Simulation summary

Task: estimate the r2SCAN result for DyPtBi (F-43m) (-1% biaxial strain in the (001) plane) (remark: doubtful: the cells may be in different spin or electronic states, so their differences needn't come from the stated change).
Answer: magnetization M 1.60 μB/atom

Task: estimate the PET-MAD-S 1.6 (machine-learned potential) result for trigonal InBSb2 (P3m1, #156) (remark: without LO-TO splitting).
Answer: highest Γ-point phonon frequency 540 cm⁻¹

Task: estimate the rVV10 result for orthorhombic GaB3N2Sb2 (Pmm2, #25).
Answer: min. optical phonon freq. at Γ (imag. as negative) -531.0 cm⁻¹

Q: What does MACE-MPA-0 (machine-learned potential) give for orthorhombic ordered Ta0.5Nb0.5Al3 (Cmmm, #65) (under biaxial strain of -1.5% in the (010) plane)?
A: The volume is 15.0 Å^3/atom.

Task: estimate the LAK result for orthorhombic HfNb2TiO8 (Cmm2, #35) (under biaxial strain of +3% in the (010) plane) (remark: doubtful).
Answer: spin polarization around the Fermi energy 93.25 %

Task: estimate the PET-OMat-S (machine-learned potential) result for tetragonal CoNi2Cu (I-4m2, #119).
Answer: K0 184 GPa

Q: What does r2SCAN give for Li2CdTa2O7 (I4/mmm)?
A: The volume is 11.6 Å^3/atom.

Q: What does SevenNet-l3i5 (machine-learned potential) give for rhombohedral CdZn2In2O6 (R3m, #160) (under biaxial strain of +0.8% in the (11-20) plane)?
A: The elastic strain energy is 0.887 meV/atom and the mean in-plane normal stress in the tension-positive convention is 1.271 GPa.